First-principles data

formula & symmetry & theory & average high-frequency dielectric constant & polarization-averaged long-wavelength refractive index & Δn (n$_{e}$ − n$_{o}$) \\
\hline
Ba$_{3}$HfTi$_{2}$O$_{9}$ (barium hafnium titanium oxide) & P$\bar{3}$m1 & PBEsol & 5.925 & 2.434 & -0.008 \\